With r2SCAN meta-GGA, we obtain for orthorhombic Sn₇Rh₂Y₃ (Cmmm, No. 65) an average interband ε₂ between 800 and 2500 nm of 30.

With r2SCAN+U, we obtain for Ba2Ac2Mn4O11 (Cmmm) a per-atom electron population of the occupied Ba(5p) states of 5.9, a VBM-referenced center of mass of the occupied Ba 5p partial DOS of -11.62 eV, a per-atom electron population of the occupied Mn(3d) states of 4.9, a VBM-referenced center of mass of the occupied Mn 3d partial DOS of -3.93 eV, a per-atom electron population of the occupied Ac(6d) states of 1.1 and a VBM-referenced center of mass of the occupied Ac 6d partial DOS of -3.61 eV.